Simulation summary

Within the study of a defect (r²SCAN, against HSE06's band edges), P on N's site in Si2ON2 (Cmc21) is found to have a formation energy of the defect with the Fermi level at mid-gap, under growth conditions that favour it of 2.18 eV.
Within HSEsol, Sr₂GaSbO₆ (I4/m) is found to have a volume of 11.8 Å3/atom.
Zr₄₀AlSi₂₄ (Pm) (no spin) was studied in DFT (r2SCAN), where its formation enthalpy equals -0.85 eV per atom.
Within DFT (r2SCAN), Ta₂Nb (P3̄m1) is found to have a modulus of rigidity (G) of 58 GPa and an elastic modulus of 157 GPa.